{"formula": "Pd", "sg": "Fm-3m", "case": "at 8 GPa", "xc": "PBEsol+SOC", "density of states within about 0.2 eV of the Fermi energy [states/eV per atom]": 1.976, "average vF [10⁵ m/s]": 3.054}
{"formula": "Au3Pb", "sg": "Pm-3m", "xc": "vdW-DF", "density of states within about 0.2 eV of the Fermi energy [states/eV per atom]": 0.324, "average vF [10⁵ m/s]": 8.617, "GH [GPa]": 8.85, "Hill-averaged Young's modulus [GPa]": 25.55, "C11 [GPa]": 84.08, "C12 [GPa]": 72.19}